compound, space group, theory, result
Pt2CuIn, "P4/mmm, no. 123", DFT (r2SCAN), nearest-neighbour bond length d(Pt–Cu) 2.77 Å; nearest-neighbour bond length d(Pt–In) 2.77 Å
Pd2ZnIn, "Fm-3m, no. 225", DFT (r2SCAN), nearest-neighbour bond length d(Pd–In) 2.73 Å; nearest-neighbour bond length d(Pd–Zn) 2.73 Å
Fr2NaAlH6, Fm-3m, DFT (r2SCAN), nearest-neighbour bond length d(Al–H) 1.80 Å; nearest-neighbour bond length d(Na–H) 2.58 Å; nearest-neighbour bond length d(Fr–H) 3.12 Å
CrPS4, "C2/m, no. 12", r²SCAN+rVV10, nearest-neighbour bond length d(P–S) 2.02 Å; nearest-neighbour bond length d(Cr–S) 2.39 Å
CaRh2GaGe, "I4mm, no. 107", DFT (r2SCAN), nearest-neighbour bond length d(Rh–Ge) 2.42 Å; nearest-neighbour bond length d(Rh–Ga) 2.46 Å; nearest-neighbour bond length d(Ca–Ga) 3.24 Å
Hf3Te, "I-4, no. 82", DFT (r2SCAN), nearest-neighbour bond length d(Hf–Te) 2.87 Å
NiNb2O6, P321, r²SCAN+U, nearest-neighbour bond length d(Nb–O) 1.86 Å; nearest-neighbour bond length d(Ni–O) 2.02 Å
Cs2Pb2Se3, C2/c, r²SCAN+rVV10, nearest-neighbour bond length d(Pb–Se) 2.78 Å; nearest-neighbour bond length d(Cs–Se) 3.58 Å
Mg5Ag4In4, I4/m, DFT (r2SCAN), nearest-neighbour bond length d(Mg–Ag) 2.75 Å; nearest-neighbour bond length d(Ag–In) 2.83 Å
CuInPoSe, I212121, r²SCAN+rVV10, nearest-neighbour bond length d(Cu–Se) 2.40 Å; nearest-neighbour bond length d(In–Se) 2.68 Å; nearest-neighbour bond length d(Cu–Po) 2.69 Å
Sc3CS2, "C2/m, no. 12", DFT (r2SCAN), nearest-neighbour bond length d(Sc–C) 2.34 Å; nearest-neighbour bond length d(Sc–S) 2.52 Å
Ca2Ti6O11N2, Cm, DFT (r2SCAN), nearest-neighbour bond length d(Ti–O) 1.74 Å; nearest-neighbour bond length d(Ti–N) 1.84 Å; nearest-neighbour bond length d(Ca–O) 2.40 Å
Ni4Ir2Pt3, "C2/m, no. 12", DFT (r2SCAN), nearest-neighbour bond length d(Ni–Pt) 2.54 Å; nearest-neighbour bond length d(Ni–Ir) 2.59 Å
LaMgIn2, "Fm-3m, no. 225", DFT (r2SCAN), nearest-neighbour bond length d(La–In) 3.27 Å; nearest-neighbour bond length d(Mg–In) 3.27 Å
ScGa2, "Imma, no. 74", DFT (r2SCAN), shortest Ga–Ga distance 2.50 Å; nearest-neighbour bond length d(Sc–Ga) 2.93 Å
C11H8N2, "P-1, no. 2", r²SCAN+rVV10, nearest-neighbour bond length d(C–H) 1.08 Å; nearest-neighbour bond length d(C–N) 1.16 Å; shortest C–C distance 1.37 Å
Zr3SnO, "Cmcm, no. 63", DFT (r2SCAN), nearest-neighbour bond length d(Zr–O) 2.30 Å; nearest-neighbour bond length d(Zr–Sn) 2.93 Å
AuSbTeO6, "P-31c, no. 163", DFT (r2SCAN), nearest-neighbour bond length d(Te–O) 1.95 Å; nearest-neighbour bond length d(Sb–O) 2.01 Å; nearest-neighbour bond length d(Au–O) 2.50 Å
Ba2Fe2P2N, C2/m, DFT (r2SCAN), nearest-neighbour bond length d(Fe–N) 1.85 Å; nearest-neighbour bond length d(Fe–P) 2.37 Å; nearest-neighbour bond length d(Ba–N) 2.85 Å
C24H16Cu4N30, "P-1, no. 2", r²SCAN+rVV10, nearest-neighbour bond length d(C–H) 1.08 Å; shortest N–N distance 1.15 Å; nearest-neighbour bond length d(C–N) 1.33 Å; nearest-neighbour bond length d(Cu–N) 1.94 Å
C13H13NO4, "P-1, no. 2", r²SCAN+rVV10, nearest-neighbour bond length d(H–O) 0.99 Å; nearest-neighbour bond length d(H–N) 1.07 Å; nearest-neighbour bond length d(C–H) 1.08 Å; nearest-neighbour bond length d(C–O) 1.26 Å; shortest C–C distance 1.38 Å
Na2FeReO6, R-3, r²SCAN+U, nearest-neighbour bond length d(Re–O) 1.87 Å; nearest-neighbour bond length d(Fe–O) 2.00 Å; nearest-neighbour bond length d(Na–O) 2.35 Å
La3BiO2, I4/mmm, DFT (r2SCAN), nearest-neighbour bond length d(La–O) 2.44 Å; nearest-neighbour bond length d(La–Bi) 3.42 Å
Rb2TlI3, "C2/m, no. 12", r²SCAN+rVV10, nearest-neighbour bond length d(Tl–I) 3.53 Å; nearest-neighbour bond length d(Rb–I) 3.59 Å
TiRuPdAl, P4mm, DFT (r2SCAN), nearest-neighbour bond length d(Ti–Ru) 2.60 Å; nearest-neighbour bond length d(Pd–Al) 2.63 Å
IrPtGa2, "P4/mmm, no. 123", DFT (r2SCAN), nearest-neighbour bond length d(Ir–Ga) 2.68 Å; nearest-neighbour bond length d(Pt–Ga) 2.68 Å
C5H6O6U, "P21/c, no. 14", r²SCAN+rVV10, nearest-neighbour bond length d(H–C) 1.09 Å; nearest-neighbour bond length d(C–O) 1.25 Å; nearest-neighbour bond length d(U–O) 1.77 Å
KUCl6, "C2, no. 5", r²SCAN+U, nearest-neighbour bond length d(U–Cl) 2.53 Å; nearest-neighbour bond length d(K–Cl) 3.12 Å
Zr4TiZn5, P4/mmm, DFT (r2SCAN), nearest-neighbour bond length d(Ti–Zn) 2.73 Å; nearest-neighbour bond length d(Zr–Zn) 2.87 Å
RbFeCrTe3, "P21/m, no. 11", r²SCAN+rVV10, nearest-neighbour bond length d(Fe–Te) 2.61 Å; nearest-neighbour bond length d(Cr–Te) 2.73 Å; nearest-neighbour bond length d(Rb–Te) 3.60 Å
C5H13KN2O9P2, P-1, r²SCAN+rVV10, nearest-neighbour bond length d(K–O) 2.68 Å
Y2MgPt4Si3, "P-4m2, no. 115", DFT (r2SCAN), nearest-neighbour bond length d(Pt–Si) 2.33 Å; nearest-neighbour bond length d(Mg–Pt) 2.54 Å; nearest-neighbour bond length d(Y–Pt) 3.15 Å